formula	space group	method	remark	Li diffusion activation energy E<sub>a</sub> (2% of Li sites vacant, MD with a DFT-corrected MLIP) [eV]
dilithium sulfate	Cmcm	PET-MAD corrected by r2SCAN, by classical dynamics	the mean slope of a curved Arrhenius plot	1.13